DFT results

r2SCAN gives the (010) surface of Ta11PtSi24 (C2) a specific surface energy of 2.06 J/m^2.

r2SCAN gives the (11-22) surface plane of hexagonal titanium diboride a specific surface energy of 3.43 J/m^2.

r2SCAN+D4 predicts that the (001) surface of Y3C (Immm) has a specific surface energy of 0.93 J/m^2.

r2SCAN gives the (211) surface plane of Rh4Pt5 (I4/mmm) a specific surface energy of 2.17 J/m^2.

r2SCAN+rVV10 predicts that the (01-15) surface of CdInAsS (R3m) (remark: may be polar) has a specific surface energy of 0.84 J/m^2.

r2SCAN predicts that the (11-1) surface plane of Tb2MgIr2 (C2/c) has a specific surface energy of 1.27 J/m^2.

r2SCAN gives the (111) surface of BaSn2O5 (Pnma) a specific surface energy of 0.95 J/m^2.

RPBE gives the (20-21) surface of ScMn6Ge6 (P6/mmm) a specific surface energy of 1.43 J/m^2.